CoPt<sub>2</sub> (I4/mmm), (001) in-plane biaxial strain of +1% by MEAM (force field) → energy difference ΔE with respect to the unstrained lattice 2.403 meV per atom, ⟨σ<sub>∥</sub>⟩ (tension positive) 2.678 GPa
RuPt (Pmma), at the lattice parameters of FePt by MVS → DOS within ~0.4 eV of E<sub>F</sub> 1.296 states/eV per atom
NaPb<sub>2</sub>GaO<sub>4</sub> (I-42m) by MACE-MPA-0 (machine-learned potential) (remark: doubtful: the cell is unstable against strain in DFT) → single-crystal elastic constant C11 68.44 GPa, single-crystal elastic constant C12 46.01 GPa, single-crystal elastic constant C13 48.72 GPa, single-crystal elastic constant C33 58.92 GPa, single-crystal elastic constant C44 -17.97 GPa
Ta<sub>3</sub>CaN (Cmcm) by MACE-MPA-0 (machine-learned potential) → formation energy per atom 0.0 eV per atom